Computed values

Rb3Tl3Cl2Br4 (Cm) by DFT (PBEsol) => polycrystalline transverse sound velocity 1.235 km s⁻¹, Debye temperature from elastic constants 124.7 K
tetragonal ordered Mo2.5W0.5Si (P-4m2) by r2SCAN meta-GGA => polycrystalline transverse sound velocity 3.741 km s⁻¹, Debye temperature from elastic constants 507.3 K
LaYCu2Hf4N8 (Amm2) by PET-OMAD-S (machine-learned potential) => polycrystalline transverse sound velocity 3.322 km s⁻¹, Debye temperature from elastic constants 479.2 K
monoclinic ordered Ta0.25Nb0.75W2 (Cm) by PET-OMAD-S (machine-learned potential) => polycrystalline transverse sound velocity 2.357 km s⁻¹, Debye temperature from elastic constants 310.6 K
orthorhombic TaNb5Ga2N2 (Amm2) by r2SCAN meta-GGA => polycrystalline transverse sound velocity 3.301 km s⁻¹, Debye temperature from elastic constants 450.6 K
orthorhombic NbPd6Au2 (Immm) by PET-OMAD-S (machine-learned potential) => polycrystalline transverse sound velocity 2.262 km s⁻¹, Debye temperature from elastic constants 304.9 K
WPd2Au2 (Cm) by EAM (force field) => polycrystalline transverse sound velocity 1.458 km s⁻¹, Debye temperature from elastic constants 193.3 K
orthorhombic FeCo3B4 (Cmc2_1) by PET-OMat-S (machine-learned potential) => polycrystalline transverse sound velocity 4.538 km s⁻¹, Debye temperature from elastic constants 759.5 K
orthorhombic ZrTiWSi2 (Cmmm) by r2SCAN meta-GGA => polycrystalline transverse sound velocity 3.853 km s⁻¹, Debye temperature from elastic constants 505.6 K
tetragonal Fe5Sb4 (I4/m) by DFT (PBEsol) => polycrystalline transverse sound velocity 2.073 km s⁻¹, Debye temperature from elastic constants 268.7 K
orthorhombic Nb5VCoRh (Pmm2) by PET-OMat-S (machine-learned potential) => polycrystalline transverse sound velocity 3.189 km s⁻¹, Debye temperature from elastic constants 418.3 K
monoclinic Ca2ZrSnP3N (Pm) by MACE-MPA-0 (machine-learned potential) => polycrystalline transverse sound velocity 2.944 km s⁻¹, Debye temperature from elastic constants 358.9 K
monoclinic Mg2ZnCdS4 (Cm) by SevenNet-0 (machine-learned potential) => polycrystalline transverse sound velocity 2.616 km s⁻¹, Debye temperature from elastic constants 306.7 K
orthorhombic In4PAsSb2 (Amm2) by PET-OMat-S (machine-learned potential) => polycrystalline transverse sound velocity 2.040 km s⁻¹, Debye temperature from elastic constants 212.8 K
triclinic Li6P2Te3Se5 (P1) by DFT (PBEsol) => polycrystalline transverse sound velocity 1.363 km s⁻¹, Debye temperature from elastic constants 157.1 K
Hf2Ti2Ni4Si3Ge (Cm) by SevenNet-l3i5 (machine-learned potential) => polycrystalline transverse sound velocity 2.519 km s⁻¹, Debye temperature from elastic constants 339.8 K